DFT results

## low-density amorphous InGaZnO4 (4.75 g/cm³), In atom (neighbours O at 2.09, 2.18, 2.19, 2.34, 2.34 and 2.40 Å; nearest metal Ga at 2.99 Å; 5.04 Å from the defect) at an O vacancy (charge +1; the missing O was bonded to 2 In and 1 Zn; nearest metals In at 2.1 Å, Zn at 2.5 Å, In at 2.5 Å, Ga at 3.1 Å and Ga at 3.6 Å)
HSE06 on r2SCAN geometries results
remark: a learned potential made the glass; this form is never the stable one in HSE06
local s spin magnetization inside the PAW sphere: 0.009 electrons
p-projected spin density integrated over the atomic PAW sphere: 0.006 electrons
atomic d spin population ρ_d within the PAW radius: 0.001 electrons

## SrAs3 in C2/m, r2SCAN-relaxed structure, c < b < a
LAK + Boltzmann transport with a constant mean free path results
remark: the same calculation in r2SCAN missed its lab check; without dispersion, so weakly bound layers or chains may lie too far apart; its Fermi surface is small, so slight doping could change this greatly; the mean Hall coefficient's sign depends on the scattering that is assumed; so anisotropic that a polycrystal's value can lie far from the mean
ordinary Hall coefficient R_0 in the weak-field limit at 295 K, averaged over directions (negative for electron-like carriers): -604 ×10⁻¹⁰ m³/C

## Ba-substituted polar orthorhombic Hf0.5Zr0.5O2 with Ba on 6.25% of cation sites and 3.12% of the O sites vacant to compensate it, (001) film, -2% biaxial strain, Hf15Zr15Ba2O62 SQS cell, single domain, axis 1 = long axis, axis 3 ∥ P (fluorite reference)
r2SCAN+rVV10 results
remark: not checked against measurements; functionals disagree widely
piezoelectric stress coefficient e33: -1.04 C/m²

## a-InGaO (In:Ga = 1:2), O atom (bonded to 1 In and 2 Ga; 3.62 Å from the defect) at interstitial H (charge +1; as a hydroxyl; nearest metals Ga at 2.5 Å, Ga at 2.5 Å, Ga at 2.7 Å, Ga at 3.3 Å and Ga at 3.5 Å)
HSE06 on r2SCAN geometries results
remark: such values missed their lab check; a learned potential made the glass
C_Q(¹⁷O): 5.46 MHz